Calculated properties

MoSeTe, two-dimensional crystal, bilayer, 180° twist, Se on top of Mo / DFT (LDA) (remark: doubtful) / ionization energy 4.36 eV